Calculated properties

Crystal  Space group  Method  Volume per atom [Å3/atom]
InSe  I4/mmm  HSE06+D3  23.7
CaIn2F8  P21/c  optB86b-vdW  14.9
La2TeI2  R-3m  optB86b-vdW  38.1
CuHgS2  I-42d  r²SCAN  21.1
Zr10Sn3Sb3  P-62m  r²SCAN  22.6
Mg(SH)I  P63mc  r²SCAN  23.6
Ba8Bi4H2O  I4/mmm  HSE  35.3
Ag2CdSiS4  Pna21  r²SCAN  22.3